{"formula": "CHgSeSi", "case": "neutral Se_Si defect in a sheet, under +1.5% of biaxial strain in its plane, 36-atom cell, from the pure elements", "xc": "PET-OMAD-S (machine-learned potential)", "defect formation energy [eV]": -1.57}
{"formula": "α-Ge3N4", "case": "neutral V_N defect (site 2 of 4), 28-atom cell, N-rich", "xc": "DFT-PBE", "defect formation energy [eV]": 2.51}
{"formula": "AsNb5P5Ta", "sg": "Cm", "case": "neutral As_Nb defect (site 5 of 5), 36-atom cell, from the pure elements", "xc": "DFT-PBEsol", "remark": "doubtful", "defect formation energy [eV]": 4.38}
{"formula": "In5P2AsSb2", "sg": "Cm", "case": "neutral In vacancy (next to 1 P and 3 Sb), 30-atom cell, from the pure elements", "xc": "DFT-r2SCAN", "remark": "doubtful", "defect formation energy [eV]": 2.38}
{"formula": "InScZnO4", "sg": "R3m", "case": "neutral In-on-Zn antisite, 49-atom cell, from the pure elements", "xc": "rev-vdW-DF2", "remark": "doubtful: it includes the strain energy of another functional's geometry", "defect formation energy [eV]": 0.89}
{"formula": "Sb2Se2Te", "case": "neutral V_Sb defect (next to 6 Se) in a sheet, under -1.5% of biaxial strain in its plane, 35-atom cell, from the pure elements", "xc": "WC", "remark": "doubtful: it includes the strain energy of another functional's geometry", "defect formation energy [eV]": 2.18}
{"formula": "In3Al2AsSb4", "sg": "Cm", "case": "neutral Al-on-In antisite (site 3 of 3), 30-atom cell, from the pure elements", "xc": "PET-OMAD-S (machine-learned potential)", "defect formation energy [eV]": -0.10}
{"formula": "Ga4AlP4As", "sg": "Cm", "case": "neutral Ga vacancy (site 3 of 4), 30-atom cell, from the pure elements", "xc": "MACE-MPA-0 (machine-learned potential)", "defect formation energy [eV]": 2.82}